{"formula": "Co1 Rh1", "sg": "R-3m, No. 166", "xc": "r2SCAN meta-GGA", "volume [Å3/atom]": 12.6}